Calculated properties

compound	space group	system	method	remark	result
R-3m NaYS2(10-11) deposited on I4/mmm Bi2O2Se(101)	-	-	r²SCAN+rVV10 with HSE06 band edges	-	conduction-band offset (film minus the substrate) 1.27 eV
Sb2Te2Se	R3m	-	HSE06 + SOC	-	undoped a-axis Seebeck coefficient at 600 K -13 uV/K; undoped a-axis Seebeck coefficient at 900 K -16 uV/K
BaAuBi	P63/mmc	-	r²SCAN+rVV10	-	main component V_zz of the EFG tensor at Au 33.0 ×10²¹ V/m²; asymmetry parameter of the electric field gradient at Au 0.00
Pt2SnBi	Pmmn, no. 59	-	DFT (r2SCAN)	-	main component V_zz of the EFG tensor at Pt -17.2 ×10²¹ V/m²; asymmetry parameter of the electric field gradient at Pt 0.10
RbCu2TaTe4	Ama2, no. 40	-	r²SCAN + SOC	The undoped crystal's own electrons and holes change the coefficient by 10 μV/K or more up to 10¹⁸ per cm³ at 900 K, and the second set's often at heavier doping and lower temperature too. Those values hang on the gap, and on giving electrons and holes the same relaxation time. r2SCAN usually makes a gap too narrow. HSE06 gives these bands a gap of 1.70 eV	undoped a-axis Seebeck coefficient at 600 K 809 uV/K; S_b (undoped, 600 K) 560 uV/K; c-axis Seebeck coefficient α_c (undoped, T = 600 K) 224 uV/K
BaCuAs	P63/mmc, no. 194	holes	r²SCAN + SOC	The undoped crystal's own electrons and holes change the coefficient by 10 μV/K or more up to 10²⁰ per cm³ at 300 K, up to 10²⁰ at 600 K and up to 10²⁰ at 900 K, and the second set's often at heavier doping and lower temperature too. Those values, of which some even have their sign reversed, hang on the overlap, and on giving electrons and holes the same relaxation time. r2SCAN can close a real gap. HSE06 gives these bands a gap of 0.10 eV	Seebeck coefficient S at T = 600 K and doping concentration 1e+19 cm⁻³ 7 uV/K
ZnMo2O7	P21, no. 4	Co(Zn), growth conditions most conducive to defect formation	r²SCAN with HSE06 band edges	-	defect formation energy at mid-gap 0.16 eV
Hf3SiO8	I-42m, no. 121	F(O), Wyckoff 8i, x = 0.19, y = 0.19, z = 0.16, growth conditions giving the defect its lowest formation energy	r²SCAN with HSE06 band edges	further charges may be stable	defect formation energy at mid-gap -0.42 eV
SrIn2	P63/mmc	-	r²SCAN + SOC	The undoped crystal's own electrons and holes change the coefficient by 10 μV/K or more up to 10²⁰ per cm³ at 300 K, up to 10²⁰ at 600 K and up to 10²⁰ at 900 K, and the second set's often at heavier doping and lower temperature too. Those values, of which some even have their sign reversed, hang on the overlap, and on giving electrons and holes the same relaxation time. r2SCAN can close a real gap. HSE06 gives these bands no gap	intrinsic S at T = 600 K (DOS scattering model) 4 uV/K; intrinsic S at T = 900 K (DOS scattering model) 3 uV/K
quadruple perovskite DyCu3Fe4O12	Im-3, no. 204	600 K	r²SCAN+U	-	median mean free path of heat-carrying phonons 1.8 nm; median group velocity v_g of the heat carriers 2.9 km s⁻¹; median heat-carrier lifetime 0.62 ps
GaVSe3	P21/m, no. 11	-	r²SCAN + SOC	-	magnetic anisotropy energy density 0.021 MJ/m³; magnetocrystalline anisotropy energy 0.015 meV per magnetic atom
Ca2IrCu2	C2/c, no. 15	-	DFT (r2SCAN)	-	main component V_zz of the EFG tensor at Ir -14.7 ×10²¹ V/m²; asymmetry parameter of the electric field gradient at Ir 0.07
Fe3Rh2	C2/m, no. 12	-	r²SCAN + SOC	-	orbital moment μ_L of Rh for b-axis magnetisation 0.072 Bohr magnetons; m_orb(Rh) for M ∥ [0.28 0 1] 0.065 Bohr magnetons
Mg2IrIn	P4/mmm, no. 123	Mössbauer signal from 193Ir nuclei	DFT (r2SCAN)	-	Ir quadrupole splitting 2.96 mm/s; main component V_zz of the EFG tensor at Ir 19.2 ×10²¹ V/m²; asymmetry parameter of the electric field gradient at Ir 0.00
In5S5Br	Pmn21, no. 31	-	r²SCAN + SOC	-	intrinsic thermopower at 600 K -223 uV/K
Hg3HfSe2F6	P-3m1, no. 164	-	DFT (r2SCAN)	-	magnitude of C_Q(Hf) 426 MHz; maximum hafnium nuclear quadrupole resonance (NQR) frequency 91.4 MHz